DFT results

## ZnInGaO4 in R3m, Si_In defect, ordered model, charge +1, no free-carrier scattering, 1e20 defects/cm³, averaged over directions
r²SCAN + T-matrix and Boltzmann transport results
remark: this method missed its lab check on dopants that give free carriers; the defect's scattering is probably a little low; the real, disordered material conducts heat much less well
phonon thermal conductivity k_ph at room temperature for a Casimir length of 20 nm: 5.15 W/(m K)
phonon thermal conductivity k_ph at room temperature for a Casimir length of 100 nm: 8.98 W/(m K)
phonon thermal conductivity k_ph at room temperature for a Casimir length of 1000 nm: 15.2 W/(m K)

## wurtzite GaN in P63mc, H_i defect, charge -1, no free-carrier scattering, 1e20 defects/cm³, averaged over directions
HSE06 (partly with r²SCAN force constants) + T-matrix and Boltzmann transport results
remark: the same calculation in r2SCAN missed its lab check on dopants that give free carriers; the defect's scattering is probably a little low
lattice thermal conductivity at room temperature with defect scattering from force-constant changes only (defect mass neglected): 158 W/(m K)